First-principles data

[Ru(HO₂)(H₂O)₅]2+ in water, octahedral, doublet, ligand bound by 1 O, protonated at O; ligand, in any protonation state: peroxide
functional: B3LYP-D4/C-PCM with no outer waters
O-H bond length of the most positive H: 0.974 Å
zero-point energy: 381.4 kJ/mol
coordination number of Ru: 6